First-principles data

DFT (PBEsol) gives CoSn (space group P21/m) (lattice parameters set to AuSn values) an electronic DOS in a window of about ±0.2 eV centered on the Fermi energy of 1.081 states/eV per atom, a mean Fermi velocity ⟨v_F⟩ of 2.822 10⁵ m/s, a near-E_F spin polarization of -55.38 % and a max. atomic spin moment m_s of 1.546 Bohr magnetons.
r2SCAN meta-GGA predicts that CuAg3 (space group P-6m2) has an electronic DOS in a window of about ±0.2 eV centered on the Fermi energy of 0.278 states/eV per atom, a direction-averaged Drude plasma frequency of 8.886 eV, a basal-plane Drude plasma energy ħω_p of 8.938 eV, a free-carrier plasma energy in the c direction of 8.780 eV, a mean ρ_0 × λ over crystal directions of 8.318 10⁻¹⁶ Ω m² and a ρ_0λ within the basal plane of 8.015 10⁻¹⁶ Ω m².
HSE12+SOC gives W5NbRh2 (space group P-4m2) an electronic DOS in a window of about ±0.2 eV centered on the Fermi energy of 0.666 states/eV per atom.
HSE06 hybrid DFT predicts that Ba2IrCu (space group R3m) (+0.75% (0001) biaxial strain) has an electronic DOS in a window of about ±0.2 eV centered on the Fermi energy of 0.351 states/eV per atom, a strain energy per atom of 1.136 meV/atom and an average in-plane normal stress (+ tensile, − compressive) of 0.673 GPa.
WC gives In5N4P (space group R3m) (at 5 GPa) an electronic DOS in a window of about ±0.2 eV centered on the Fermi energy of 0.062 states/eV per atom.
PBEsol+D3 predicts that CaInLaGa (space group F-43m) has an electronic DOS in a window of about ±0.2 eV centered on the Fermi energy of 0.747 states/eV per atom and a mean Fermi velocity ⟨v_F⟩ of 4.740 10⁵ m/s.
r2SCAN meta-GGA gives FeIr2Rh (space group I-4m2) (at 4 GPa) an electronic DOS in a window of about ±0.2 eV centered on the Fermi energy of 0.696 states/eV per atom, a mean Fermi velocity ⟨v_F⟩ of 4.052 10⁵ m/s, a near-E_F spin polarization of 7.61 % and a max. atomic spin moment m_s of 3.232 Bohr magnetons.
DFT (PBEsol) gives YPt3B (space group P4mm) an electronic DOS in a window of about ±0.2 eV centered on the Fermi energy of 0.182 states/eV per atom, an arithmetic mean of the Voigt and Reuss shear moduli of 63.35 GPa, a Young's modulus (Voigt–Reuss–Hill average) of 172.2 GPa, a single-crystal elastic constant C11 of 281.2 GPa, a single-crystal elastic constant C12 of 167.1 GPa and a single-crystal elastic constant C13 of 164.4 GPa.
rev-vdW-DF2 predicts that Ru2ZrN (space group Cmmm) has an electronic DOS in a window of about ±0.2 eV centered on the Fermi energy of 0.662 states/eV per atom.
MS1 gives ZrIr2Ga (space group I4/mmm) an electronic DOS in a window of about ±0.2 eV centered on the Fermi energy of 0.248 states/eV per atom and a mean Fermi velocity ⟨v_F⟩ of 8.294 10⁵ m/s.
r2SCAN meta-GGA predicts that RuCu2Al (space group F-43m) has an electronic DOS in a window of about ±0.2 eV centered on the Fermi energy of 0.361 states/eV per atom and a mean Fermi velocity ⟨v_F⟩ of 5.132 10⁵ m/s.
TM gives LaPdAs2 (space group R-3m) an electronic DOS in a window of about ±0.2 eV centered on the Fermi energy of 0.681 states/eV per atom and a mean Fermi velocity ⟨v_F⟩ of 3.506 10⁵ m/s.
optB86b-vdW gives Ga2PSb (space group R3m) an electronic DOS in a window of about ±0.2 eV centered on the Fermi energy of 0.047 states/eV per atom.
DFT-LDA gives Ni3Pd (space group I4/mmm) an electronic DOS in a window of about ±0.2 eV centered on the Fermi energy of 1.739 states/eV per atom, a mean Fermi velocity ⟨v_F⟩ of 2.337 10⁵ m/s, a near-E_F spin polarization of -76.56 % and a max. atomic spin moment m_s of 0.694 Bohr magnetons.
HISS predicts that NiB (space group Cmcm) has an electronic DOS in a window of about ±0.2 eV centered on the Fermi energy of 0.175 states/eV per atom and a mean Fermi velocity ⟨v_F⟩ of 7.407 10⁵ m/s.
r2SCAN+SOC gives CaAl2GaSi (space group I4mm) (lattice parameters set to BaAl2GaSi values) an electronic DOS in a window of about ±0.2 eV centered on the Fermi energy of 0.365 states/eV per atom.
HSE06 hybrid DFT gives NbPt2 (space group Immm) ([100]–[001] shear strain: +1.5%) an electronic DOS in a window of about ±0.2 eV centered on the Fermi energy of 0.412 states/eV per atom, a mean Fermi velocity ⟨v_F⟩ of 7.979 10⁵ m/s, a strain energy per atom of 0.913 meV/atom and a shear stress component of 1.237 GPa.
HSE06 hybrid DFT predicts that Cs2AuCdI (space group P4/nmm) (at 8 GPa) has an electronic DOS in a window of about ±0.2 eV centered on the Fermi energy of 0.116 states/eV per atom.
r2SCAN-L gives Pb2HgSeTe2 (space group Imm2) an electronic DOS in a window of about ±0.2 eV centered on the Fermi energy of 0.315 states/eV per atom.
AM05 gives Y6InBiO2 (space group Fm-3m) (+1% uniaxial strain along [110]) an electronic DOS in a window of about ±0.2 eV centered on the Fermi energy of 0.918 states/eV per atom.
r2SCAN+rVV10 gives CuSiS3 (space group C2/m) an electronic DOS in a window of about ±0.2 eV centered on the Fermi energy of 0.256 states/eV per atom, a near-E_F spin polarization of -46.91 % and a max. atomic spin moment m_s of 0.372 Bohr magnetons.
HSE06 hybrid DFT gives VGeAs (space group I4mm) (remark: doubtful: the run may have ended in a false, metastable or unconverged electronic or spin state) an electronic DOS in a window of about ±0.2 eV centered on the Fermi energy of 0.201 states/eV per atom and a mean Fermi velocity ⟨v_F⟩ of 3.197 10⁵ m/s.
DFT-LDA gives Mo3W5 (space group C2) (on the lattice of Nb3W5) an electronic DOS in a window of about ±0.2 eV centered on the Fermi energy of 0.561 states/eV per atom.
TM predicts that TiAl2 (space group Cmcm) has an electronic DOS in a window of about ±0.2 eV centered on the Fermi energy of 0.720 states/eV per atom.